Computed values

Within DFT (PBEsol), Ba4Al6O12S (I-43m, no. 217) is found to have a lowest q = 0 optical phonon frequency ν_opt (minus sign if imaginary) of 79.69 1/cm.
Ti2Nb3Ni5 (P4/mmm, no. 123) was studied in DFT (PBEsol), where its lowest q = 0 optical phonon frequency ν_opt (minus sign if imaginary) equals 60.82 1/cm.
Zn7S3SeTe3 (R3m, no. 160) was studied in SevenNet-0 (machine-learned potential), where its lowest q = 0 optical phonon frequency ν_opt (minus sign if imaginary) equals -109.5 1/cm.
Within SevenNet-0 (machine-learned potential), ZrPt2Sn (P42/mmc) (remark: doubtful: it relaxed to a cell whose proportions differ from the given one's by over 8%) is found to have a lowest q = 0 optical phonon frequency ν_opt (minus sign if imaginary) of -45.77 1/cm.
Within SevenNet-l3i5 (machine-learned potential), UWN4 (P4/mmm, no. 123) (+0.5% (001) biaxial strain) is found to have a lowest q = 0 optical phonon frequency ν_opt (minus sign if imaginary) of -215.5 1/cm.
Within MACE-MPA-0 (machine-learned potential), ZnBi2PbO6 (R3) is found to have a lowest q = 0 optical phonon frequency ν_opt (minus sign if imaginary) of 40.84 1/cm.
Within DFT (r2SCAN), Ag3NbSeTe3 (R3m, no. 160) is found to have a lowest q = 0 optical phonon frequency ν_opt (minus sign if imaginary) of 41.60 1/cm.
Within DFT-LDA, tetragonal CHN (I4mm) is found to have a lowest q = 0 optical phonon frequency ν_opt (minus sign if imaginary) of 256.2 1/cm.
Ru7Mn3 (P3m1, no. 156) was studied in PET-OMat-S (machine-learned potential), where its lowest q = 0 optical phonon frequency ν_opt (minus sign if imaginary) equals 52.78 1/cm.
Within r2SCAN+D3(BJ), C6H3I3 (P212121) (at 1.5 GPa) is found to have a lowest q = 0 optical phonon frequency ν_opt (minus sign if imaginary) of 25.28 1/cm.
Within DFT (PBEsol), LiSc4Ru2 (R-3m, no. 166) is found to have a lowest q = 0 optical phonon frequency ν_opt (minus sign if imaginary) of 96.57 1/cm.
Within MACE-MPA-0 (machine-learned potential), Pb3HfTi2O9 (Pm) is found to have a lowest q = 0 optical phonon frequency ν_opt (minus sign if imaginary) of 36.40 1/cm.
Within PET-OMat-S (machine-learned potential), Ba6MgAg (I4/mmm, no. 139) is found to have a lowest q = 0 optical phonon frequency ν_opt (minus sign if imaginary) of 34.99 1/cm.
Within MACE-MPA-0 (machine-learned potential), CaCo2O3 (Cmmm, no. 65) is found to have a lowest q = 0 optical phonon frequency ν_opt (minus sign if imaginary) of -70.63 1/cm.
Within rVV10, C12H12S4 (P21/c, no. 14) is found to have a lowest q = 0 optical phonon frequency ν_opt (minus sign if imaginary) of 17.50 1/cm.
TiSn2S3Se3 (R3, no. 146) was studied in PET-OMat-S+D3(BJ) (machine-learned potential), where its lowest q = 0 optical phonon frequency ν_opt (minus sign if imaginary) equals 52.88 1/cm.